HSE gives CsZnCl3 (R3m) a calculated minimum direct band gap of 4.89 eV.

HSE gives Tl2PbOsO6 (R-3) a calculated minimum direct band gap of 0.86 eV.

HSE gives CuTe2Cl (P21/c) a calculated minimum direct band gap of 1.58 eV.

HSE gives KAg2SbS4 (I-42m) a calculated minimum direct band gap of 2.27 eV.